Calculated properties

[r2SCAN+rVV10] borophosphosilicate glass with three B and two P to 14 Si (modelled as Si28B6P4O75), reaction P=O + H2 → P(H)-OH of one molecule with one P=O bond, at one 1.45 Å bond picked as typical, with the attacked P bonded to O at 1.45, O at 1.57, O at 1.57 and O at 1.58 Å, and the double bond's O to 1 P, in the product (remark: the glass is a bond-switching model): distance from the attacked P to the double bond's O = 1.60 Å, distance from the attacked P to the molecule's attacking H = 1.41 Å, distance from the molecule's attacking H to the transferred H = 3.00 Å, distance from the double bond's O to the transferred H = 0.98 Å